{"compound": "Si", "system": "scandium at a substitutional site, charge state -1", "method": "r2SCAN", "remark": "its structure depends on the supercell's size", "Sc displacement from the ideal lattice site [Å]": 0.05}
{"compound": "4H-SiC", "space_group": "P63mc", "system": "Sc on Si's site, 4H polytype, quasi-cubic (k) Si site, charge -1", "method": "r2SCAN", "Sc displacement from the ideal lattice site [Å]": 0.07}
{"compound": "C", "space_group": "Fd-3m", "system": "Sc on C's site, charge +1", "method": "r2SCAN", "remark": "rough, as its electronic state depends on the k-points", "Sc displacement from the ideal lattice site [Å]": 0.43}
{"compound": "c-In₂O₃", "system": "substitutional scandium on the indium site, In(C2) site, q = 0", "method": "r2SCAN", "Sc displacement from the ideal lattice site [Å]": 0.00}